Task: estimate the r2SCAN+rVV10+SOC result for the (100) surface of LaGaAl3 in I4mm (6.4 Å film).
Answer: computed band gap 0.00 eV